Calculated properties

formula, case, functional, remark, result
reaction Ru(cymene)(chd)* → Ru(cymene)* + chd* on Ru(10-15), "chd: 1,3-cyclohexadiene, cymene: p-cymene", rev-vdW-DF2, this method missed its lab check, activation barrier from the adsorbed reactant 0.48 eV; energy of the transition state relative to the gas-phase reactant -5.18 eV
the reaction Mo(C6H6)(CO)3* → Mo(CO)3* + C6H6* on Mo(110) precovered with 11.4 O per nm², 1.75 nm² cell, optB88-vdW//rev-vdW-DF2, "the same calculation in rev-vdW-DF2 missed its lab check on clean surfaces' barriers; the layer rearranges into a higher form than its reference, and a lower one may exist; the layer has a lower arrangement that the search missed; the surface itself rearranges; only an estimate, as no saddle converged", activation barrier from the adsorbed reactant 2.33 eV; reverse activation barrier from the separately adsorbed products 2.18 eV